First-principles data

Task: estimate the DD-r²SCAN result for La on Al's site next to Si on Al's site in α-Al2O3 (R-3c) (in its lowest form at each charge) (remark: the pair may not be bound; the supercell may bias an open shell's anisotropy; not checked against measurements).
Answer: minimum principal component of the elastic dipole tensor, charge state +2, Fermi level at the valence band maximum (positive for expansion) 22.7 eV, intermediate principal component of the defect elastic dipole in charge state +2, Fermi energy at the valence-band maximum, positive for a defect that expands the host 28.0 eV and maximum principal elastic dipole, charge +2, EF − E_VBM = 0 (positive for expansion) 33.0 eV

Q: What does HSE06 give for the Mg-La pair (Mg_Hf–La_Hf) in polar orthorhombic HfO2 (Pca21) (most favourable atomic arrangement for each defect charge) (remark: the supercell may bias an open shell's anisotropy; not checked against measurements)?
A: The lowest principal value of the force dipole tensor at defect charge q = 0 (positive when it dilates the crystal) is 5.0 eV, the intermediate principal elastic dipole component, charge 0 (sign convention: positive = expansive) is 21.8 eV and the highest principal component of the elastic dipole tensor, P_max (charge state 0, positive for expansion of the host) is 29.4 eV.

Q: What does DD-r²SCAN give for the vacancy-Fe pair (Va_N–Fe_Ga) in wurtzite GaN (P63mc) (most favourable atomic arrangement for each defect charge) (remark: not checked against measurements)?
A: The minimum principal component of the elastic dipole tensor, charge state +1, Fermi level at the valence band maximum (positive for expansion) is -3.1 eV, the intermediate principal component of the defect elastic dipole in charge state +1, Fermi energy at the valence-band maximum, positive for a defect that expands the host is 0.1 eV and the maximum principal elastic dipole, charge +1, EF − E_VBM = 0 (positive for expansion) is 0.9 eV.

Q: What does r2SCAN give for the N-Si pair (N_i–Si_C) in 4H-SiC (most favourable atomic arrangement for each defect charge) (remark: the pair may not be bound; not checked against measurements)?
A: The minimum principal component of the elastic dipole tensor, charge state -1, Fermi level at the valence band maximum (positive for expansion) is 29.8 eV, the intermediate principal component of the defect elastic dipole in charge state -1, Fermi energy at the valence-band maximum, positive for a defect that expands the host is 33.2 eV and the maximum principal elastic dipole, charge -1, EF − E_VBM = 0 (positive for expansion) is 48.5 eV.